Calculated properties

compound	space group	case	functional	remark	result
reaction ZrCp2Cl2* + Al(C2H5)3* → Al(C2H5)3Cl* + ZrCp2Cl* on Al-terminated D023-ZrAl3(110)	-	-	rev-vdW-DF2	this method missed its lab check	activation barrier from the separately adsorbed reactants 0.64 eV
bixbyite Sc₂O₃	-	interstitial In (Inᵢ), lowest-energy structure on the migration pathway	DFT (PBEsol)	a rival form or path lies close; not checked against measurements	lowest principal value of the elastic dipole (positive if it expands the crystal) (charge +3, Fermi level at the valence band top) 16.1 eV; middle principal value of the elastic dipole (positive if it expands the crystal) (charge +3, Fermi level at the valence band top) 16.1 eV; highest principal value of the elastic dipole (positive if it expands the crystal) (charge +3, Fermi level at the valence band top) 18.8 eV
*CHCCHCHCCH₂C → *CCH₂CCHCHCC + *H over Ir(100)	-	-	rev-vdW-DF2	-	C-H distance in the transition state (breaking bond) 1.52 Å; magnitude of the transition state's imaginary frequency (rigid slab) 857 cm-1; net Bader charge on the adsorbate in the transition state -0.85 e; zero-point correction to the forward barrier -0.14 eV
ordered Hf₀.₅Zr₀.₅O₂	Pc	Mg–Sc complex (Mg_Hf–Sc_Hf), alloy with ordered site occupancies, energetically preferred defect structure taken separately for each charge	HSE06 hybrid DFT	not checked against measurements	change in formation energy at a hydrostatic volume change of -1.5% (charge -1, Fermi level at the valence band top) 59 meV; change in formation energy at a hydrostatic volume change of +1.5% (charge -1, Fermi level at the valence band top) -69 meV; change in formation energy at -2% biaxial strain in the (001) plane (charge -1, Fermi level at the valence band top) -111 meV; change in formation energy at +2% biaxial strain in the (001) plane (charge -1, Fermi level at the valence band top) 8 meV; change in formation energy at -1% strain under uniaxial stress along [100] (charge -1, Fermi level at the valence band top) -78 meV; change in formation energy at +1% strain under uniaxial stress along [100] (charge -1, Fermi level at the valence band top) 65 meV
diamond (C)	-	W at a substitutional site (W_C), charge 0, spin 1, about Td symmetry, nucleus: C with 4 C at 1.50 to 1.56 Å, 2.59 Å from the atom with the most spin, mean of 12 alike	r2SCAN on HSE06 geometries	-	net spin on the atom (in its Voronoi cell) 0.030 electrons
single O vacancy near where noncrystalline Al₂O₃ meets the (112̄0) face of ZnO	-	within a-Al₂O₃, 4.2 Å beyond interface 1, first shell of 3 Al	TASK	one site in one model; one charge is only metastable; a lower structure may be missing; the same calculation in HSE06 missed its lab check	transition level above valence band of ZnO (+2/+1) 4.58 eV; transition level above valence band of ZnO (+2/0) 3.69 eV
Zn₂SiO₄ in the amorphous state	-	reaction Si-O + NH3 → Si-NH2 + H-O of one molecule with one Si-O bond, attack on Si with 4 O ligands, at one bond of length 1.63 Å selected for a low TS, leaving O attached to 1 Si and 2 Zn at 112° and 141° relative to the bond	PBE0-D3(BJ) on r2SCAN+rVV10 geometries	barely checked against measurements; a learned potential made the glass; other bonds change too; probably about 0.2 eV too low, to judge by coupled cluster on molecules; the search is unsure in glasses with a metal; the attacked bond doesn't fully break; includes a lasting rearrangement of the glass	transition-state energy (relative to the free gas and the empty glass) 0.50 eV
Si–O bond cleavage by HF in the low-k organosilicate cluster model Si(CH₃)(OH)₂-OSiH₃ in aqueous solution	-	1 M etchant, 6 more waters treated explicitly, associative channel	r2SCAN-D4/SMD//B3LYP-D4	this method missed its lab check	Gibbs energy of the reactant complex relative to the separated reactants (25 °C) 8.9 kJ/mol; Gibbs energy of the first transition state relative to the separated reactants (Si-F forms, 25 °C) 54.6 kJ/mol; Gibbs energy of the intermediate relative to the separated reactants (adduct, 25 °C) 42.1 kJ/mol; Gibbs energy of the second transition state relative to the separated reactants (Si-O breaks and H transfer, 25 °C) 48.3 kJ/mol; Gibbs energy of the product complex relative to the separated reactants (25 °C) 8.1 kJ/mol
cubic Co	Fm3̄m	Mn on one Co site paired with F displaced from the center of a second, vacant Co site, supercell with 108 lattice sites	r2SCAN meta-GGA	this method missed its lab check on indium's pairs in Cu and Ag; r2SCAN overstates cobalt's moment; may include binding to the vacancy beside F	binding energy (of the most stable configuration found, positive if they attract) 0.188 eV
α-cristobalite SiO₂(101) slab bearing 4.9 single silanols (≡Si-OH) per square nanometer of surface	-	gain peak (mostly the bend of OH bonded to Mo and Si) in the infrared difference spectrum (after less before, reacting groups only, field normal to the surface, 20 cm-1 line width) of the step Mo(CO)6 → Mo(CO)5* + CO, cell area 1.6 nm²	r2SCAN+rVV10	such values missed their lab check in r2SCAN+rVV10; the product may have lower forms	harmonic wavenumber 1129 cm-1
amorphous In-Ga-Zn oxide (In:Ga:Zn = 3:1:1)	-	In atom (bonded to 6 O; 3.91 Å from the defect) at an O vacancy (charge +2; the missing O was bonded to 1 In and 2 Ga; nearest metals Ga at 2.1 Å, Ga at 2.2 Å, In at 2.8 Å, In at 3.4 Å and In at 3.5 Å)	r2SCAN meta-GGA	not checked against measurements; a learned potential made the glass; without the cell's charged background, about 0.2 eV higher per unit of positive charge; with the core hole its sign may differ	initial-state In 1s binding-energy shift (relative to its element's mean in the defect-free film) -0.04 eV; initial-state In 1s binding-energy shift (relative to the same atom without the defect) 0.16 eV
monoclinic HfO₂	-	Mg–Cu complex (Mg_Hf–Cuᵢ), charge 0, spin 1/2, about C1 symmetry, nucleus: Cu with 4 O at 1.90 to 1.95 Å, 1 Mg at 2.46 Å and 1 Hf at 2.65 Å, part of the defect and with the most spin	PBEsol on HSE06 geometries	transition-metal guests' couplings missed their lab check; the orbital term is left out, and may be large	axial ⁶³Cu hyperfine coupling b (A∥ = a + 2b) -209 MHz
HCOOH adsorbed on silicon (100)-(2×1) terminated with one F per dimer atom	-	molecular adsorption, coverage 0.85 nm⁻²	HSE06-D3//r2SCAN+rVV10	not checked against measurements; at best metastable, as a reacted form is lower in r2SCAN+rVV10	adsorption energy (negative if bound) -0.68 eV
fluorinated m-ZrO₂(1̄11), F areal density 18.0 × 10¹⁴ cm⁻²	-	ligand transfer F* + BBr3 → Br* + BFBr2, which hands Br to a top Zr atom (originally bonded to 5 F and 3 O), 1.33 nm² surface cell	transition-state theory on ωB97M-V//r2SCAN+rVV10	r2SCAN+rVV10 missed its lab check on barriers; a higher saddle may lie on the way; the starting site has a lower form; the surface is metastable, as it has a lower form	log10 of the rate of crossing the barrier in s⁻¹ (from the gas at 1 Torr, per free site, 150 °C) 2.1; log10 of the rate of crossing the barrier in s⁻¹ (from the gas at 1 Torr, per free site, 250 °C) 1.8; log10 of the rate of crossing the barrier in s⁻¹ (from the gas at 1 Torr, per free site, 350 °C) 1.7; log10 of the rate constant of crossing the barrier in s⁻¹ (from the adsorbed state, 150 °C) 7.9; log10 of the rate constant of crossing the barrier in s⁻¹ (from the adsorbed state, 250 °C) 8.7; log10 of the rate constant of crossing the barrier in s⁻¹ (from the adsorbed state, 350 °C) 9.3
single Fe adatom at a close-packed step on vicinal W(110)	-	-	transition-state theory on r2SCAN+rVV10	this method missed its lab check on barriers; the slab's magnetism may be an artefact	rate per path of descending the step by a hop (25 °C) 3e-06 s⁻¹; rate per path of descending the step by a hop (100 °C) 0.012 s⁻¹; rate per path of descending the step by a hop (250 °C) 170 s⁻¹; rate per path of descending the step by a hop (400 °C) 33000 s⁻¹
HCOOH* dissociation to COOH* + H* on CO/Rh(211) with 9.4 CO species/nm²	-	surface cell area 1.07 nm²	r2SCAN+rVV10//rev-vdW-DF2	not checked against measurements; the layer rearranges into a higher form than its reference, and a lower one may exist; the slab's lower magnetic state isn't used	reaction energy (each species adsorbed separately) 0.01 eV
polar orthorhombic (Pca21) Hf₀.₅Zr₀.₅O₂ with Sr on 3.12% of the cation sites and compensating vacancies on 1.56% of the O sites	-	Zr₁₆Hf₁₅SrO₆₃ SQS (one configuration), (001) film strained biaxially by +2%, collective polarization reversal, anions crossing the cation planes, Pbcm-mediated	HSE06 on r2SCAN+rVV10 geometries	not checked against measurements	switching barrier 186.4 meV per formula unit
freestanding (101)-oriented tetragonal Hf₀.₅Zr₀.₅O₂ (P42/nmc) thin film with a thickness of 6 cation layers	-	indexed on a 3.6 × 3.6 × 5.2 Å cell, Hf and Zr in alternate planes, with 2 H2O taken up on each face, doped with 2 La for Hf and 1 O vacancy per 45 Å² cell, dopants in the outermost cation layer at the face with the higher vacuum level before doping	r2SCAN on r2SCAN+rVV10 geometries	not checked against measurements; includes a lasting rearrangement of the host; sensitive to the arrangement of H	change on doping in the vacuum-level step (face with the higher vacuum level before doping minus face with the lower vacuum level before doping) -0.93 eV
amorphous In2O3	-	In atom (bonded to 6 O at 2.13 to 2.45 Å), defect-free, quenched sample 7	LAK on r2SCAN geometries	such values missed their lab check, which had only other elements; a learned potential made the glass	quadrupole coupling C_Q of ¹¹⁵In -166 MHz
cubic ordered Ga₀.₇₅Al₀.₂₅P	P4̄3m	Rh-on-Ga substitution (Rh_Ga), chemically ordered alloy	r2SCAN meta-GGA	-	Bader charge of the Rh atom (defect charge +2) 0.02 e; Bader charge of the Rh atom (defect charge +1) 0.03 e; Bader charge of the Rh atom (defect charge -2) -0.09 e
P at an Ru site in a-Ru₅₀Zr₅₀	-	averaged over the different sites	r2SCAN meta-GGA	not checked against measurements; a learned potential made the glass	substitution energy (against bulk P and bulk Ru) -1.59 eV
alpha-Al₂O₃	R3̄c	Zn-on-Al substitution (Zn_Al), N↑ − N↓ equivalent to 1 μB at q = 0 and 0 μB at q = -1	DD-r2SCAN	-	transition level above valence band (0/-1) 1.99 eV; transition level below conduction band (0/-1) 8.16 eV
gaseous Nb(O)H(OiPr)2	-	name: hydridodiisopropoxooxoniobium	B2GP-PLYP-D3(BJ)//ωB97X-D3(BJ)	not checked against measurements	vertical ionization energy 10.32 eV; adiabatic ionization energy (the cation is rearranged) 7.18 eV; adiabatic electron affinity 0.33 eV; anion vertical detachment energy 1.10 eV
β-Si3N4(0001) with 6.0 F and 6.0 NH per nm², after replacing 2.0 N per nm² by 3 F each	-	reaction N(surface) + 3 HF(g) → 3 F(surface) + NH3(g), 1.50 nm² cell	HSE06//r2SCAN+rVV10	not checked against measurements; a rebuilt layer, which a real surface needn't reach	mean reaction energy (from 1.3 per nm² up to this coverage) -2.27 eV
monoclinic Al₇BN₈	Cm	Li-on-B substitution (Li_B), ordered alloy, chemical potentials referenced to the elemental phases	HSE06 hybrid DFT	not checked against measurements	formation energy with Fermi level in mid gap 0.40 eV; most stable charge with Fermi level in mid gap -2 e; formation energy with Fermi level at valence band top (charge +4) 1.99 eV; formation energy with Fermi level at valence band top (charge 0) 3.43 eV; formation energy with Fermi level at valence band top (charge -1) 4.10 eV; formation energy with Fermi level at valence band top (charge -2) 5.45 eV
NiAl(100) (Al termination) with an adlayer of N,N'-dimethylacetamidinate	-	1.0 nm² cell, Me-amd: N,N'-dimethylacetamidinate	rev-vdW-DF2	not checked against measurements	mean formation energy per adsorbate (1.0 per nm², against CH4(g), NH3(g) and H2(g)) 1.60 eV; mean formation energy per adsorbate (2.0 per nm², against CH4(g), NH3(g) and H2(g)) 1.68 eV; mean formation energy per adsorbate (3.0 per nm², against CH4(g), NH3(g) and H2(g)) 1.88 eV; mean formation energy per adsorbate (4.0 per nm², against CH4(g), NH3(g) and H2(g)) 2.48 eV
rhombohedral BaTiO₃	R3m	Pd-on-Ba substitution (Pd_Ba)	r2SCAN with HSE06 band edges	-	highest stable charge 2 e; lowest stable charge -2 e
amorphous InGaZnO_x (In/Ga/Zn molar ratio 1/1/2)	-	O atom (neighbours Ga at 1.79 Å (which has 4 O), Zn at 2.05 Å (4 O), In at 2.15 Å (5 O), Zn at 2.39 Å (4 O)), pristine, quenched model 7, 1 eV broadening, energies calibrated against the measured ZnO peak	LAK with a full core hole on r2SCAN geometries	such values missed their lab check; a learned potential made the glass	onset of the O K-edge absorption (where the cross-section reaches 0.25 Mb) 531.37 eV; centroid of the O K-edge absorption (over 528 to 548 eV) 538.61 eV; peak energy of the O K-edge absorption (1st of 3 peaks) 532.6 eV; peak energy of the O K-edge absorption (2nd of 3 peaks) 534.7 eV; peak energy of the O K-edge absorption (3rd of 3 peaks) 538.3 eV
amorphous Ga-Zn oxide (Ga:Zn = 1:5)	-	O atom (neighbours Ga at 1.88 Å (which has 4 O), Zn at 1.96 Å (4 O), Zn at 2.09 Å (4 O), Zn at 2.18 Å (4 O); 2.66 Å from the defect) at an O vacancy (charge +2; the missing O was bonded to 1 Ga and 2 Zn; nearest metals Zn at 2.3 Å, Zn at 2.6 Å, Zn at 2.7 Å, Zn at 2.7 Å and Ga at 3.1 Å), 1 eV broadening, energy scale calibrated to ZnO's measured peak	r2SCAN with a full core hole	not checked against measurements; a learned potential made the glass; includes a lasting rearrangement of the glass	peak cross-section of the O K-edge absorption (1st of 3 peaks) 1.06 Mb; peak cross-section of the O K-edge absorption (2nd of 3 peaks) 0.88 Mb; peak cross-section of the O K-edge absorption (3rd of 3 peaks) 0.57 Mb
hydrogen interstitial (H_i) in a-In-Ga-Zn-O with In:Ga:Zn = 2:1:1	-	independent structural model 6 with 171 atoms	r2SCAN + transition-state theory	a learned potential made the glass; the activation energy is too high, to judge by measurements	log10 of the defect's diffusivity in cm²/s (charge +1, at 100 °C) -17.3; log10 of the defect's diffusivity in cm²/s (charge +1, at 200 °C) -14.3
protonolysis reaction BBr₃(g) + (CH₃)₃CNH₂(g) → BBr₂NHC(CH₃)₃(g) + HBr(g)	-	-	r2SCAN-D4//ωB97X-D3(BJ)	-	reaction enthalpy at 298 K -64.9 kJ/mol
bare TiN(100)	-	Br atom (bonded to Ti of the surface; one of 2 alike) of reacted Br2 (split into 2 × Br (on Ti)), coverage 0.86 per nm²	RPBE ΔSCF on r2SCAN+rVV10 geometries	its lab check passed, but had no case like this; other products may be lower	core-level Br 3d5/2 binding energy (from the Fermi level, calibrated to one measured line) 68.41 eV